Calculated properties

Within PBEsol, Co2 Fe1 Pd1 (I4/mmm, no. 139) (-1.2% biaxial strain in the (001) plane) is found to have a near-Fermi-level density of states (DOS, window half-width ≈ 0.2 eV) of 0.940 states/eV per atom, an average Fermi velocity of 3.257 10⁵ m/s, a spin polarization near E_F of -69.56 %, a largest atomic spin magnetic moment of 2.762 μB, a strain energy of 3.162 meV/atom and an avg. in-plane stress (+ = tension) of -3.737 GPa.